Within r²SCAN, BaSr2Al4 (Immm) is found to have a formation energy per atom of -0.23 eV/atom.

sodium lanthanum titanate (Pmn21, #31) was studied in r²SCAN, where its formation energy per atom equals -3.31 eV/atom.

SnGeS2 (Pmm2, #25) was studied in r²SCAN, where its formation energy per atom equals -0.26 eV/atom.

antimony trichloride difluoride (I4, #79) was studied in r2SCAN+rVV10, where its formation energy per atom equals -1.54 eV/atom.

Ti3Pd3Pt2 (Pmmm, #47) was studied in r²SCAN, where its formation energy per atom equals -0.77 eV/atom.

Mg5Pd6Ga (Immm, #71) was studied in r²SCAN, where its formation energy per atom equals -0.72 eV/atom.

Cs3CeEr3Se8 (R-3m, #166) was studied in r2SCAN+rVV10, where its formation energy per atom equals -2.00 eV/atom.

Within r2SCAN+rVV10, K2Cd(SeCN)4·2H2O (C2/c, #15) is found to have a formation energy per atom of -0.41 eV/atom.

Within r²SCAN, Pd2Pt4Ag (C2/m, #12) is found to have a formation energy per atom of -0.01 eV/atom.

Cs2CeNp3O12 (R-3m, #166) was studied in r²SCAN, where its formation energy per atom equals -3.02 eV/atom.

Within r²SCAN, Dy3S2Cl5 (Pnma) is found to have a formation energy per atom of -2.56 eV/atom.

Within r2SCAN+U, AgCuCo2F8 (Cmmm) is found to have a formation energy per atom of -1.95 eV/atom.

Within r2SCAN+rVV10, Sr6PtBi2 (P-62m) is found to have a formation energy per atom of -0.80 eV/atom.

ScTiPt2Cu2Al2 (P-4m2, #115) was studied in r²SCAN, where its formation energy per atom equals -0.82 eV/atom.

Within r2SCAN+rVV10, KF·4H2O (P21/c, #14) is found to have a formation energy per atom of -1.34 eV/atom. Measurements on it find a formation enthalpy of -418 kcal/mol for KF(H2O)4 (298 K).

Within r2SCAN+rVV10, Ca3Th2PuP6 (C2/m, #12) is found to have a formation energy per atom of -1.53 eV/atom.

CaLaPd2Zn2 (P-3m1, #164) was studied in r²SCAN, where its formation energy per atom equals -0.65 eV/atom.

Within r²SCAN, CsRbRuO4 (P21/m, #11) is found to have a formation energy per atom of -1.47 eV/atom.

Hg3ZrSe2Br6 (P21/c, #14) was studied in r2SCAN+rVV10, where its formation energy per atom equals -0.93 eV/atom.

Sr3Sn2 (P4/mbm, #127) was studied in r²SCAN, where its formation energy per atom equals -0.70 eV/atom.

Within r2SCAN+rVV10, KZnSbTe3 (P21/m, #11) is found to have a formation energy per atom of -0.57 eV/atom.

TiCrMn2 (P4/mmm, #123) was studied in r²SCAN, where its formation energy per atom equals -0.08 eV/atom.

C16H13BBrNO2 (P21, #4) was studied in r2SCAN+rVV10, where its formation energy per atom equals -0.16 eV/atom.

Within r²SCAN, NiRhSi4 (R-3m, #166) is found to have a formation energy per atom of -0.43 eV/atom.

MgPdAl (Imma) was studied in r²SCAN, where its formation energy per atom equals -0.65 eV/atom.

Within r2SCAN+rVV10, C30H24O4P2 (P-1, #2) is found to have a formation energy per atom of -0.16 eV/atom.

VIrZn2 (F-43m, #216) was studied in r²SCAN, where its formation energy per atom equals -0.30 eV/atom.

BaBr3 (P21/m, #11) was studied in r2SCAN+rVV10, where its formation energy per atom equals -1.88 eV/atom.

PtInGa3 (P21/m, #11) was studied in r²SCAN, where its formation energy per atom equals -0.32 eV/atom.

Within r2SCAN+U, cupric oxide (I4/m, #87) is found to have a formation energy per atom of -0.74 eV/atom. As measured, CuO (tenorite, C2/c) has a formation enthalpy of -157.3 kJ/mol (298 K).

Within r²SCAN, CaAu2Zn (R-3m, #166) is found to have a formation energy per atom of -0.59 eV/atom.

Ag2SiAs2 (I-42d, #122) was studied in r²SCAN, where its formation energy per atom equals -0.01 eV/atom.